According to transition-state theory on ωB97M-V//r²SCAN+rVV10, ZrCl4 adsorbed on a full inhibitor layer of (dimethylamino)trimethylsilane (bound by SiMe3(NMe2) + H* → SiC3H9* + C2H7N; 2.5 per nm²) on OH-terminated amorphous HfO$_2$ (6.7 OH nm⁻²) (at a gas pressure of 10 Pa, in a 1.19 nm² simulation cell) (remark: not checked against measurements; one patch of a glass that a learned potential made; with estimated vibrations) has a log10 of the fractional coverage of physisorbed or chemisorbed intact molecules in equilibrium with the gas at 250 °C, not counting reactions of -0.3.
At the transition-state theory on r²SCAN+rVV10 level, RuO4 adsorbed on a full inhibitor layer of 1-hexyne (bound by BuCCH → C6H9* + ½ H2; 6.3 per nm²) on bare Ru(0001) (1.57 nm² cell) (remark: not checked against measurements; the adsorbed precursor is ionized, so this holds only at about one per cell; with estimated vibrations) shows an activation energy for molecular desorption from the Arrhenius equation at 250 °C of 0.71 eV, a log₁₀ of the Arrhenius prefactor for desorption of the intact molecule, in s⁻¹, at 250 °C of 15.4, a log10(k$_{des}$/s⁻¹) for molecular desorption at 150 °C of 6.9, a log10(k$_{des}$/s⁻¹) for molecular desorption at 250 °C of 8.6 and a log10(k$_{des}$/s⁻¹) for molecular desorption at 350 °C of 9.6.
According to transition-state theory on optB88-vdW//r²SCAN+rVV10, the reaction MoO2Br2 → MoO2Br* + Br* at a full inhibitor layer of (dimethylamino)trimethylsilane (bound by SiMe3(NMe2) → SiC5H14N* + ½ H2; 2.0 per nm²), less one molecule per cell, on bare W(110) (1.48 nm² cell, gas at 10 Pa) (remark: not checked against measurements; with estimated vibrations) has a log10[k(400 °C)/s⁻¹] for the adsorbed precursor state reacting of 13.1.
At the r²SCAN+rVV10 level, tris(methylcyclopentadienyl)yttrium adsorbed on a full inhibitor layer of butanethiol (bound by BuSH → C4H9S* + ½ H2; 5.6 per nm²), less one molecule per cell, on bare TiN(100) (1.78 nm² cell) (remark: its electronic state is in doubt; the reference layer relaxed to a lower form) shows a minimum molecule–inhibitor H–H distance of 2.24 angstrom, a z-position of the precursor Y relative to the top heavy atom of the undisturbed layer of 3.8 angstrom and a Q$_{Bader}$(adsorbate) of 0.01 e.